Calculated properties

HSE06 hybrid DFT gives a VPd(100) slab (P4/nmm, tetragonal) (4.6 Å thin film) a calculated E_gap of 0.00 eV. r2SCAN+SOC predicts that a neutral In-on-Sr antisite in SrPt2ZnIn (I-4m2) (25-atom cell, from the pure elements) (remark: doubtful: it includes the strain energy of another functional's geometry) has a defect formation energy of 2.08 eV. HISS predicts that a neutral O(i) center in Zr6CoSi2 (P31m, trigonal) (27-atom host supercell) has a near-Fermi-level density of states (DOS, window half-width ≈ 0.4 eV) of 0.666 states/eV per atom. r2SCAN+D3(BJ) predicts that the (101) surface of stishovite (SiO2) (P42/mnm) (9.0 Å film) has an EA of 2.33 eV. As measured, SiO2 (amorphous) has an electron affinity of 0.9 eV (298 K). HISS gives Ta4Cr7Mo (Cmm2, orthorhombic) (two solute atoms near each other) a near-Fermi-level density of states (DOS, window half-width ≈ 0.4 eV) of 0.518 states/eV per atom. GGA-PBEsol predicts that a neutral W vacancy in WPdNi6 (P4/mmm) (32-atom cell, from the pure elements) has a defect formation energy of 2.76 eV. GGA-PBEsol gives Rb3TlTa2S2Br10 (Pmm2) (remark: doubtful) a reciprocal of the direction-averaged inverse hole effective mass of 1.176 m0. HSE06 hybrid DFT predicts that an ordered Ga0.2Al0.8As(100) slab (I-4m2, tetragonal) (6.0 Å thin film) has a calculated E_gap of 0.92 eV.